{"compound": "ordered Mg0.75Cd0.25O", "space_group": "Cmmm", "system": "Ga(Cd), substituted fraction x = 1/4", "method": "MS0", "remark": "doubtful: it includes the strain energy of another functional's geometry", "ΔE_sub [eV]": 0.32}
{"compound": "Li4OsH6", "space_group": "R-3c", "system": "Co(Os), substituted fraction x = 1/4", "method": "optB88-vdW", "remark": "doubtful: it includes the strain energy of another functional's geometry", "ΔE_sub [eV]": 1.01}
{"compound": "Sc4SiTe3", "space_group": "P2/c", "system": "Se substituting for Te (site 1 of 3), 1 in 12", "method": "r²SCAN+SOC", "remark": "doubtful: it includes the strain energy of another functional's geometry", "ΔE_sub [eV]": -0.97}
{"compound": "ordered Ge0.2Si0.8", "space_group": "I4_1/amd", "system": "Sn(Ge), substituted fraction x = 1/10", "method": "HSE06", "remark": "doubtful: it includes the strain energy of another functional's geometry", "ΔE_sub [eV]": 0.57}
{"compound": "Pd7AlGe2", "space_group": "I4/mmm", "system": "As(Ge), substituted fraction x = 1/6", "method": "SG4", "remark": "doubtful: it includes the strain energy of another functional's geometry", "ΔE_sub [eV]": 0.30}
{"compound": "L12 MnNi3", "space_group": "Pm-3m", "system": "Ge substituting for Ni, 1 in 24", "method": "PBEsol", "ΔE_sub [eV]": -0.97}
{"compound": "TaMoN", "space_group": "P4/nmm", "system": "Sc substituting for Ta, 1 in 8", "method": "r2SCAN", "ΔE_sub [eV]": -1.73}
{"compound": "ordered SrMg0.25Zn0.75", "space_group": "Pmm2", "system": "Hf(Sr) (next to 2 Mg and 5 Zn), substituted fraction x = 1/16", "method": "r2SCAN", "ΔE_sub [eV]": 1.47}
{"compound": "MnPd9Au2", "space_group": "P4/mmm", "system": "Cd(Au), substituted fraction x = 1/8", "method": "PBEsol", "ΔE_sub [eV]": -0.90}
{"compound": "A15 Ta3Au", "system": "Pt(Ta), substituted fraction x = 1/24", "method": "HSE06", "ΔE_sub [eV]": -1.08}
{"compound": "Heusler MnCo2Si", "space_group": "Fm-3m", "system": "Ag substituting for Si, 1 in 8", "method": "r2SCAN", "ΔE_sub [eV]": 4.02}
{"compound": "Ge3Te4", "space_group": "R-3m", "system": "Sn(Ge) (site 1 of 2), substituted fraction x = 1/12", "method": "HSE06", "remark": "doubtful: it includes the strain energy of another functional's geometry", "ΔE_sub [eV]": -0.48}